copper (100) (clean starting surface, added chlorine coverage 1.0 nm⁻²), recoil ejection of Cu from the surface, outward normal recoil of Cu (8 Cu-Cu, 1 Cu-Cl surface bonds, depth 1.67 Å below the top atom), cell area 1.01 nm², 0 K; r2SCAN molecular dynamics (remark: not checked against measurements); outward E<sub>kin</sub> of Cu after escape (estimate for 5.337 eV recoil): 0.07 eV; outward E<sub>kin</sub> of Cu after escape (estimate for 5.631 eV recoil): 0.37 eV; outward E<sub>kin</sub> of Cu after escape (estimate for 6.438 eV recoil): 1.21 eV